Computed values

Task: estimate the HSE06 on r2SCAN geometries result for an O atom (bonded to 3 In and 1 Ga; 3.05 Å from the defect) at an O vacancy holding one H (charge +1; as H on metal; the missing O was bonded to 1 In, 1 Ga and 1 Zn; nearest metals Ga at 2.0 Å, In at 2.3 Å, Zn at 2.5 Å, Ga at 2.8 Å and Ga at 3.2 Å) in amorphous InGaZnO4 (a-InGaZnO4) (remark: such values missed their lab check; a learned potential made the glass).
Answer: quadrupole coupling C_Q of ¹⁷O 1.50 MHz

Task: estimate the r2SCAN+rVV10 on r2SCAN geometries result for an interstitial Li atom in Si-rich hydrogenated amorphous silicon nitride (a-SiN:H) containing 13 at.% H (charge q = +1, EF − E_VBM = Eg/2, mean of the per-cell minimum-energy sites) (remark: not checked against measurements; the glass is a bond-switching model).
Answer: solution energy (against bulk Li) -1.04 eV and solution energy (against a free Li atom) -2.66 eV

Task: estimate the r2SCAN+rVV10 result for a free-standing (100) film of 6 cation layers cut from monoclinic (P21/c) Hf0.5Zr0.5O2 (Hf and Zr in alternate planes, with 1 × (O replaced by NH) on each face per 27 Å² cell) (remark: not checked against measurements).
Answer: mean cation Bader charge in cation layer 1 (counted from the surface, mean of both faces) 2.52 e, mean cation Bader charge in cation layer 2 (counted from the surface, mean of both faces) 2.61 e and mean cation Bader charge in cation layer 3 (counted from the surface, mean of both faces) 2.66 e

Q: What does r2SCAN+rVV10 on rev-vdW-DF2 geometries give for an ordered monolayer of the silanetriol C6H7F9O3Si (O-H* + R-Si(OH)3 → O-Si(OH)2R* + H2O, R = 1H,1H,2H,2H-perfluorohexyl) on hydroxylated (0001) surface of α-quartz SiO2 (geminal silanols, 9.7 OH/nm²) (3.25 molecules/nm², 2 per cell) (remark: not checked against measurements; the silanes aren't cross-linked)?
A: The reaction energy per molecule (from the uncoated surface and the gas, negative if favourable) is -0.91 eV.

Task: estimate the scalar-relativistic r2SCAN result for an isolated pair of neutral P and Zr atoms (lowest electronic state found, spin-unrestricted).
Answer: expectation value of S² (1.1 Å apart) 3.75, expectation value of S² (1.2 Å apart) 3.75, expectation value of S² (1.3 Å apart) 3.76, expectation value of S² (1.4 Å apart) 3.76, expectation value of S² (1.5 Å apart) 3.76 and expectation value of S² (1.6 Å apart) 1.05

Task: estimate the HSE06 + Boltzmann transport with a constant mean free path result for Rh2Al9 (space group P21/c) (r2SCAN structure, axes a < b < c) (remark: the same calculation in r2SCAN missed its lab check).
Answer: ordinary weak-field Hall coefficient at 295 K (negative if electron-like) (averaged over directions) 5.87 ×10⁻¹⁰ m³/C

Task: estimate the optB88-vdW//rev-vdW-DF2 result for the reaction ScCpCl* → ScCl* + (Cp)* on Al/Sc-terminated Al3Sc(111) (remark: this method puts whole depositions too far uphill).
Answer: reaction energy (each species adsorbed separately) 0.99 eV

Q: What does optB88-vdW//r2SCAN+rVV10 give for the reaction MoOF4 → MoOF3* + F* on Cu (111), bare (0.88 nm² surface unit cell) (remark: r2SCAN+rVV10 missed its lab check on barriers; the saddle may be that of another motion)?
A: The activation barrier (from the adsorbed state) is 0.79 eV and the transition-state energy (relative to the separated reactants) is 0.05 eV.

Task: estimate the r2SCAN+rVV10//rev-vdW-DF2 result for the NH2 adlayer on the Ni/Si-terminated NiSi(010) surface (b < a < c) (1.16 nm² surface supercell) (remark: not checked against measurements).
Answer: mean formation energy per adsorbate (0.9 per nm², against NH3(g) and H2(g)) -1.10 eV, mean formation energy per adsorbate (3.5 per nm², against NH3(g) and H2(g)) -1.10 eV, mean formation energy per adsorbate (5.2 per nm², against NH3(g) and H2(g)) -1.06 eV, mean formation energy per adsorbate (6.9 per nm², against NH3(g) and H2(g)) -0.98 eV and mean formation energy per adsorbate (7.8 per nm², against NH3(g) and H2(g)) -0.86 eV

Q: What does ωB97X-D3(BJ) give for the gas-phase reaction HN(CH3)2 + Si(OH)3(Si(OH)3) → SiH(OH)3 + Si(OH)3(N(CH3)2) (second reactant: a molecular model of an oxygen vacancy, which is an Si-Si bond; surface modeled: silica)?
A: The H-N distance (reacting bond in the first reactant) is 1.01 Å, the H-N Mayer bond order (reacting bond in the first reactant) is 0.98, the Si-Si distance (reacting bond in the second reactant) is 2.32 Å, the Si-Si Mayer bond order (reacting bond in the second reactant) is 0.88 and the Hirshfeld charge on the Si at the reaction site in the second reactant is 0.42 e.

Q: What does PBEsol give for 1L α-In2Se3 (in a form with sixfold metals and the middle anion moved along a lattice vector, on the polar form's lattice) (remark: not checked against measurements)?
A: The energy relative to the polar form is 1.00 meV per 5-atom cell.

Task: estimate the r2SCAN result for a pair made of nitrogen at the arsenic position and an arsenic vacancy defect in zinc blende GaAs (charge -1, C1 symmetry, local vibrational mode: the 3rd highest of 3).
Answer: share of the mode's kinetic energy (on the defect's N) 0.93 and angle of the motion from a ⟨111⟩ direction (for the defect's N) 1 degrees